First-principles data

We ran hybrid DFT (HSE06) on trigonal InCoAgF$_{6}$ (space group #163) and found that its calculated minimum direct band gap is 3.46 eV.